First-principles data

crystal; symmetry; case; functional; remark; calculated VBM–CBM gap [eV]; experiment
(101)-oriented ordered Hf2Sn0.5Ge0.5 surface; P4/mcc; 8.4 Å film; DFT-r2SCAN; -; 0.00; -
Cd2HgSeTe2; Cmc2_1; -; HSE12; -; 1.25; -
Mg2HfO4; C2/m; (100) surface, 21.1 Å film; DFT-r2SCAN; -; 4.54; -
(010)-oriented monoclinic wolframite-type CuO4W surface; -; 5.5 Å film; DFT-HSE06; not the ground state; 2.76; CuO4W (phase not stated): band gap 2.3 eV (approximate, n-type)